{"formula": "half-Heusler PtMgSb", "sg": "F-43m", "xc": "DFT-r2SCAN", "modulus of rigidity (G) [GPa]": 40, "E [GPa]": 106}
{"formula": "AcHf2N3", "sg": "P-3m1", "xc": "r2SCAN, from the optical spectrum", "ω_p,intra [eV]": 4.83}